crystal  space group  theory  result
ScMn2Co9  R-3m  r2SCAN  number of electrons in occupied 3d states per Sc atom 1.9; scandium 3d band centre (filled states only, Fermi level at zero) -2.45 eV; number of electrons in occupied 3d states per Mn atom 5.6; manganese 3d band centre (filled states only, Fermi level at zero) -2.55 eV; number of electrons in occupied 3d states per Co atom 7.8; cobalt 3d band centre (filled states only, Fermi level at zero) -2.93 eV
CsKCdI4  P21/m  r2SCAN+rVV10  number of electrons in occupied 5p states per I atom 5.6; DOS-weighted average of E − E_VBM over occupied I 5p states -1.13 eV
ScHfTi2As2  I4mm  r2SCAN  number of electrons in occupied 3d states per Sc atom 2.0; scandium 3d band centre (filled states only, Fermi level at zero) -2.02 eV; number of electrons in occupied 5d states per Hf atom 3.3; hafnium 5d band centre (filled states only, Fermi level at zero) -2.38 eV; number of electrons in occupied 3d states per Ti atom 3.0; titanium 3d band centre (filled states only, Fermi level at zero) -1.66 eV
TlCrS2  P21/m  r2SCAN  number of electrons in occupied 6s states per Tl atom 1.7; DOS-weighted average of E − E_VBM over occupied Tl 6s states -5.03 eV; number of electrons in occupied 6p states per Tl atom 1.1; number of electrons in occupied 3d states per Cr atom 4.7; DOS-weighted average of E − E_VBM over occupied Cr 3d states -2.16 eV; number of electrons in occupied 3p states per S atom 4.7
MoCo10B3  Fm-3m  r2SCAN  number of electrons in occupied 4d states per Mo atom 5.3; molybdenum 4d band centre (filled states only, Fermi level at zero) -3.40 eV; number of electrons in occupied 3d states per Co atom 7.8; cobalt 3d band centre (filled states only, Fermi level at zero) -2.59 eV; number of electrons in occupied 2p states per B atom 2.9; boron 2p band centre (filled states only, Fermi level at zero) -4.66 eV
Cs3Ge2BO7  C2/c  r2SCAN  number of electrons in occupied 2p states per B atom 1.0; DOS-weighted average of E − E_VBM over occupied B 2p states -5.19 eV; number of electrons in occupied 2p states per O atom 5.1; DOS-weighted average of E − E_VBM over occupied O 2p states -2.07 eV
Ce3ON2  Immm  r2SCAN  number of electrons in occupied 5d states per Ce atom 1.6; cerium 5d band centre (filled states only, Fermi level at zero) -2.92 eV; number of electrons in occupied 4f states per Ce atom 1.1; cerium 4f band centre (filled states only, Fermi level at zero) -0.80 eV; number of electrons in occupied 2p states per O atom 4.7; oxygen 2p band centre (filled states only, Fermi level at zero) -5.20 eV
Ba3Pd8Bi  R3m  r2SCAN  number of electrons in occupied 6p states per Bi atom 3.3; bismuth 6p band centre (filled states only, Fermi level at zero) -3.11 eV
Ca2GaGe  P21/m  r2SCAN  number of electrons in occupied 4p states per Ge atom 3.7; germanium 4p band centre (filled states only, Fermi level at zero) -1.99 eV
YTiTaIr2  I-4m2  r2SCAN  number of electrons in occupied 5d states per Ir atom 7.9; iridium 5d band centre (filled states only, Fermi level at zero) -3.58 eV
Ba3Au4Bi2  C2/m  r2SCAN+rVV10  number of electrons in occupied 6p states per Bi atom 4.3; bismuth 6p band centre (filled states only, Fermi level at zero) -1.98 eV
Zr2FeAu  P4/mmm  r2SCAN  number of electrons in occupied 4d states per Zr atom 3.1; zirconium 4d band centre (filled states only, Fermi level at zero) -2.23 eV; number of electrons in occupied 3d states per Fe atom 6.8; iron 3d band centre (filled states only, Fermi level at zero) -2.02 eV; number of electrons in occupied 5d states per Au atom 9.5; gold 5d band centre (filled states only, Fermi level at zero) -5.32 eV
SnWO4  P2/c  r2SCAN  number of electrons in occupied 2p states per O atom 4.8; DOS-weighted average of E − E_VBM over occupied O 2p states -3.92 eV
Cs3In2H4  C2/c  r2SCAN+rVV10  number of electrons in occupied 1s states per H atom 1.3; hydrogen 1s band centre (filled states only, Fermi level at zero) -4.12 eV
Ba6Au5Sb  Immm  r2SCAN  number of electrons in occupied 5p states per Ba atom 6.0; barium 5p band centre (filled states only, Fermi level at zero) -14.32 eV; number of electrons in occupied 5d states per Au atom 9.9; gold 5d band centre (filled states only, Fermi level at zero) -4.45 eV; number of electrons in occupied 5s states per Sb atom 1.8; antimony 5s band centre (filled states only, Fermi level at zero) -8.75 eV
ordered Rb0.5K0.5TlBr2  P2/m  r2SCAN+rVV10  number of electrons in occupied 4p states per Rb atom 6.0; DOS-weighted average of E − E_VBM over occupied Rb 4p states -9.42 eV; number of electrons in occupied 3p states per K atom 6.0; DOS-weighted average of E − E_VBM over occupied K 3p states -12.31 eV; number of electrons in occupied 6s states per Tl atom 2.0; DOS-weighted average of E − E_VBM over occupied Tl 6s states -3.31 eV
Cd4Al6MoO16  I-43m  r2SCAN  number of electrons in occupied 4d states per Cd atom 9.9; DOS-weighted average of E − E_VBM over occupied Cd 4d states -5.92 eV; number of electrons in occupied 3p states per Al atom 0.7; DOS-weighted average of E − E_VBM over occupied Al 3p states -2.77 eV; number of electrons in occupied 4d states per Mo atom 3.4; DOS-weighted average of E − E_VBM over occupied Mo 4d states -3.08 eV
CrCoIr6  P4/mmm  r2SCAN  number of electrons in occupied 3d states per Cr atom 5.0; chromium 3d band centre (filled states only, Fermi level at zero) -2.46 eV; number of electrons in occupied 3d states per Co atom 7.6; cobalt 3d band centre (filled states only, Fermi level at zero) -2.66 eV; number of electrons in occupied 5d states per Ir atom 7.9; iridium 5d band centre (filled states only, Fermi level at zero) -3.67 eV
TlZnAlF6  Imma  r2SCAN  number of electrons in occupied 3p states per Al atom 0.5; DOS-weighted average of E − E_VBM over occupied Al 3p states -4.51 eV; number of electrons in occupied 2p states per F atom 5.7; DOS-weighted average of E − E_VBM over occupied F 2p states -3.00 eV
C7H20ClO2PSi2  P-1  r2SCAN+rVV10  number of electrons in occupied 1s states per H atom 0.8; DOS-weighted average of E − E_VBM over occupied H 1s states -4.92 eV; number of electrons in occupied 3p states per Si atom 1.9; DOS-weighted average of E − E_VBM over occupied Si 3p states -3.13 eV; number of electrons in occupied 2p states per C atom 3.7; DOS-weighted average of E − E_VBM over occupied C 2p states -2.51 eV
Rb2AgYF6  P21/c  r2SCAN  number of electrons in occupied 2p states per F atom 5.7; DOS-weighted average of E − E_VBM over occupied F 2p states -3.56 eV
Pd4SnAs  Pnma  r2SCAN  number of electrons in occupied 4d states per Pd atom 9.3; palladium 4d band centre (filled states only, Fermi level at zero) -3.37 eV; number of electrons in occupied 5s states per Sn atom 1.3; tin 5s band centre (filled states only, Fermi level at zero) -8.44 eV; number of electrons in occupied 5p states per Sn atom 2.6; tin 5p band centre (filled states only, Fermi level at zero) -4.13 eV
CsRbHfSe3  C2/c  r2SCAN+rVV10  number of electrons in occupied 5p states per Cs atom 6.0; DOS-weighted average of E − E_VBM over occupied Cs 5p states -8.33 eV; number of electrons in occupied 4p states per Rb atom 6.0; DOS-weighted average of E − E_VBM over occupied Rb 4p states -10.65 eV; number of electrons in occupied 5d states per Hf atom 2.7; number of electrons in occupied 4p states per Se atom 4.9
Zr2CoPdCu  P21/m  r2SCAN  number of electrons in occupied 3d states per Cu atom 9.7; copper 3d band centre (filled states only, Fermi level at zero) -3.00 eV